DFT results

* InVO4(011)/LaYO3(110) stack: r²SCAN+rVV10 work of separation 2.12 J/m², shortest distance across 2.09 Å, interface dipole 2.30 eV
* Ni5Ge3(100)/InSe(0001) (P63/mmc) stack: r²SCAN+rVV10 shortest distance across 2.24 Å, interface dipole -0.179 eV
* Li2CeP2(0001)/rhombohedral Al2O3(0001) stack: r²SCAN+rVV10 work of separation 1.59 J/m², shortest distance across 1.86 Å, interface dipole -0.913 eV
* K2HgO2(110)/K3AuO(110) junction: r²SCAN+rVV10 with HSE06 band edges valence offset (film less substrate) -1.72 eV, conduction offset (film less substrate) 0.157 eV